Calculated properties

La2Pt3ScSn4 in No. 115 | r²SCAN | electric field gradient Vzz at La: 7.30 ×10²¹ V/m² | La-site field-gradient asymmetry parameter: 0.53 | unsigned quadrupole coupling constant (QCC) of La: 36.3 MHz | highest ν_NQR(La): 7.56 MHz | electric field gradient Vzz at Sc: -0.49 ×10²¹ V/m² | Sc-site field-gradient asymmetry parameter: 0.00